Computed values

## bct Sn (I4/mmm, no. 139), (110) surface plane, 10.3 Å thick film
PBE results
remark: doubtful
DOS near EF (about ±0.2 eV): 0.520 states/eV per atom

## Th3Co3SnPb2 (Amm2)
PBEsol results
DOS near EF (about ±0.4 eV): 0.515 states/eV per atom
enthalpy of mixing ΔH_mix from the P-62m end members ThCoSn and ThCoPb: -4.283 meV per atom

## Ge2SbInS5 (P3m1, no. 156), nanosheet, 1-layer-thick film
HSE06@PBE results
calculated smallest valence-to-conduction band gap at the same k-point: 1.307 eV

## ordered K2Se0.5S0.5 (P4/mmm, no. 123)
LDA results
calculated bandgap: 2.26 eV

## Ge2Sb2Te5 (Cm, no. 8), (010) surface plane, 12.0 Å thick film
PBEsol results
calculated bandgap: 0.31 eV
experiment: bulk Ge2Sb2Te5 (hexagonal): optical gap 0.5 eV (indirect, r = 2, approximate, Tauc plot)

## Os (P63/mmc, no. 194), neutral point defect V_Os, supercell of 36 atoms
PBE results
DOS near EF (about ±0.4 eV): 0.664 states/eV per atom

## ordered Mg0.75Cd0.25H2 (Cmmm, no. 65)
SevenNet-0 (machine-learned potential) results
E_f: -0.08 eV atom⁻¹

## ScAl2Ru3 (P-3m1, no. 164)
PBEsol results
DOS near EF (about ±0.4 eV): 0.859 states/eV per atom

## wurtzite AlP (P63mc), (10-10) surface, 13.4 Å film
HSE06@PBE results
calculated smallest valence-to-conduction band gap at the same k-point: 2.729 eV
experiment: bulk AlP (F-43m): smallest direct gap 3.6 eV (298 K, at zone centre)

## In3P2As (I-4m2, no. 119), (100) surface plane, 8.5 Å thick film
PBE results
electron affinity χ: 4.06 eV

## MoW3Te8 (Pm)
rev-vdW-DF2 results
E_f: -0.12 eV atom⁻¹

## WMoN2 (P3m1), C substituting for N (site 4 of 4), 1 in 16
PBE results
substitution energy: 0.62 eV

## w-InN, point defect C_N, 25% C substitution
r2SCAN+rVV10 results
remark: doubtful
net spin magnetisation per cell: 0.322 μ_B
maximum site-projected spin moment: 0.159 μ_B

## TaNb2Co3Ge2Si (Amm2, no. 38)
PBEsol results
remark: doubtful: the average over energy may be far from the value at the Fermi level itself, and can even change the other way
DOS near EF (about ±0.4 eV): 0.814 states/eV per atom

## half-Heusler NbFeSb, neutral point defect V_Fe, 24-atom simulation cell, with respect to the elemental phases
PET-OMat-S+D3(BJ) (machine-learned potential) results
energy of formation: 2.60 eV

## Fe2B (I4/mcm, no. 140), neutral point defect V_B, supercell of 24 atoms
PBEsol results
average outward relaxation of the first-neighbor shell around the defect: -0.015 Å
largest displacement of a host atom: 0.044 Å

## SiAl2 (P-3m1, no. 164), (10-10) surface plane, 12.3 Å thick film
LDA (VWN) results
remark: doubtful: it includes the strain energy of another functional's geometry
surface energy γ: 1.04 J/m²

## Si3C (Pmn21, no. 31), (100) surface plane, 10.0 Å thick film
PBEsol results
surface energy γ: 1.26 J/m²

## Mg2ZnO3 (P-3m1, no. 164), point defect Cl_O (next to 3 Mg and 3 Zn), 1-in-12 replacement
PBE+D4 results
remark: doubtful
net spin magnetisation per cell: 0.000 μ_B
maximum site-projected spin moment: 0.000 μ_B

## ThSiO4 (I41/amd)
PBEsol results
shear modulus (VRH average): 59.79 GPa
Hill Young's modulus EH: 161.1 GPa
c11: 315.1 GPa
c12: 50.67 GPa
c13: 123.6 GPa
c33: 390.5 GPa

## YB4 (P4/mbm, no. 127), neutral point defect V_Y, supercell of 40 atoms
rSCAN results
DOS near EF (about ±0.4 eV): 0.129 states/eV per atom

## ordered Hf0.5Zr0.5O2 (P-4m2, no. 115), neutral point defect Zr_i, 24-atom simulation cell, with respect to the elemental phases
PBEsol results
energy of formation: 3.16 eV

## CuO (P42/mmc, no. 131), (101) surface plane, 5.1 Å thick film
PW91 results
workfunction: 5.75 eV
experiment: CuO (C2/c): work function 5.34 eV (photoemission)

## CdBiS2Cl (Pnma, no. 62), (001) surface plane, 12.5 Å thick film
MACE-MPA-0+D3(BJ) (machine-learned potential) results
surface energy γ: 0.58 J/m²